Calculated properties

ωB97X-D3(BJ) run on reactant complex of the gas-phase ligand exchange Co(tmeda)Cl2 + Al(CH3)3 → Co(tmeda)(CH3)Cl + Al(CH3)2Cl, quartet; tmeda: tetramethylethylenediamine finished: Al-Cl internuclear distance for the bond formed in going from reactants to products = 2.42 Å, Mayer bond index of the Al-Cl bond that the reaction creates = 0.43